{"compound": "tetragonal Ti3Ge", "space_group": "I4/mmm", "system": "Si_Ge center, 1 in 9", "method": "r²SCAN", "density of states within about 0.4 eV of the Fermi level [states/eV per atom]": 1.001}
{"compound": "cubic In2Ni6C", "space_group": "Fm-3m", "method": "r2SCAN+rVV10", "density of states within about 0.4 eV of the Fermi level [states/eV per atom]": 0.505}
{"compound": "A15 AlMo3", "system": "Cr_Mo center, 1 in 24", "method": "HSE06", "density of states within about 0.4 eV of the Fermi level [states/eV per atom]": 0.372}
{"compound": "trigonal Si2Te3", "space_group": "P-31m", "method": "LAK", "density of states within about 0.4 eV of the Fermi level [states/eV per atom]": 0.284}
{"compound": "tetragonal CoRhRu", "space_group": "I4mm", "system": "neutral Co_Rh center, 27-atom cell", "method": "r2SCAN+rVV10", "density of states within about 0.4 eV of the Fermi level [states/eV per atom]": 1.185, "spin polarisation near the Fermi level [%]": -8.28, "net spin moment of the cell [μB]": 21.76, "largest spin moment on one atom [μB]": 1.981}
{"compound": "L10 RhV", "method": "SG4", "density of states within about 0.4 eV of the Fermi level [states/eV per atom]": 1.107}
{"compound": "HfTiWGe6", "space_group": "P2", "system": "neutral Hf vacancy, 36-atom cell", "method": "r2SCAN+SOC", "density of states within about 0.4 eV of the Fermi level [states/eV per atom]": 0.341}
{"compound": "trigonal Al2NbTi3C2", "space_group": "P3m1", "method": "LDA", "density of states within about 0.4 eV of the Fermi level [states/eV per atom]": 0.399}
{"compound": "hexagonal NbScHfB6", "space_group": "P-6m2", "method": "PBEsol", "density of states within about 0.4 eV of the Fermi level [states/eV per atom]": 0.114, "shear modulus (Hill average) [GPa]": 252.1, "Young's modulus (Hill average) [GPa]": 571.4, "highest zone-centre vibration of the computed cell [cm⁻¹]": 844.4, "energy of mixing from Sc2NbB6 and Hf2NbB6 in the P6/mmm structure [meV/atom]": -33.03, "Poisson's ratio (Hill average)": 0.133}
{"compound": "orthorhombic Mo2C", "space_group": "Pnnm", "system": "neutral O_i center, 24-atom cell", "method": "PBEsol", "remark": "doubtful: the average over energy may be far from the value at the Fermi level itself, and can even change the other way", "density of states within about 0.4 eV of the Fermi level [states/eV per atom]": 0.536}
{"compound": "trigonal PtMo2C", "space_group": "P-3m1", "system": "N_C center, 1 in 9", "method": "HSE06", "density of states within about 0.4 eV of the Fermi level [states/eV per atom]": 0.520}
{"compound": "tetragonal Pt2Rh4Sc2B", "space_group": "I4/mmm", "system": "neutral Rh_Pt center, 36-atom cell", "method": "r2SCAN+SOC", "density of states within about 0.4 eV of the Fermi level [states/eV per atom]": 0.635}